We ran HSE06 on r2SCAN geometries on a Ga atom (bonded to 5 O; 2.59 Å from the defect) at interstitial H (charge +1; as a hydroxyl; nearest metals Ga at 2.3 Å, Ga at 2.5 Å, Zn at 2.6 Å, Ga at 2.6 Å and Zn at 3.1 Å) in a-GaZnO (Ga:Zn = 5:1) (remark: such values missed their lab check; a learned potential made the glass) and found that its gallium-71 quadrupolar coupling C_Q is -11.1 MHz.
We ran r2SCAN with semicore states on a Ga atom (bonded to 5 O at 1.85 to 2.02 Å) in a-GaZnO (Ga:Zn = 2:1) (quenched structure 4, no defects) (remark: such values missed their lab check; a learned potential made the glass) and found that its gallium-71 quadrupolar coupling C_Q is 8.8 MHz.
When a Ga atom (bonded to 5 O; 3.11 Å from the defect) at interstitial H (charge +1; as a hydroxyl; nearest metals Ga at 2.5 Å, Ga at 2.6 Å, Ga at 2.6 Å, Ga at 3.1 Å and Ga at 3.2 Å) in amorphous In-Ga-Zn-O (In:Ga:Zn = 1:4:1) is calculated with DFT-r2SCAN (remark: such values missed their lab check; a learned potential made the glass; the sign means little, as η is near 1), the gallium-71 quadrupolar coupling C_Q is 10.6 MHz and the EFG asymmetry parameter η is 0.98.
When a Ga atom (bonded to 5 O; 2.76 Å from the defect) at an O vacancy (charge 0; the missing O was bonded to 3 Ga; nearest metals Ga at 1.4 Å, Ga at 1.6 Å, Ga at 2.8 Å, Ga at 3.2 Å and Ga at 3.4 Å) in a-InGaO (In:Ga = 1:5) is calculated with DFT-r2SCAN (remark: such values missed their lab check; a learned potential made the glass), the gallium-71 quadrupolar coupling C_Q is 20.3 MHz and the EFG asymmetry parameter η is 0.65.
We ran HSE06 on r2SCAN geometries on a Ga atom (bonded to 4 O; 3.41 Å from the defect) at interstitial H (charge -1; as a hydroxyl; nearest metals Ga at 2.4 Å, Ga at 2.5 Å, Ga at 2.8 Å, Ga at 3.0 Å and Ga at 3.0 Å) in a-Ga₂O₃ (remark: such values missed their lab check; a learned potential made the glass; metals trap two of the electrons; includes a lasting rearrangement of the glass) and found that its gallium-71 quadrupolar coupling C_Q is 9.6 MHz.
We ran r2SCAN with semicore states on a Ga atom (bonded to 5 O at 1.91 to 2.03 Å) in a-InGaO (In:Ga = 1:2) (quenched structure 3, no defects) (remark: such values missed their lab check; a learned potential made the glass) and found that its gallium-71 quadrupolar coupling C_Q is 16.7 MHz.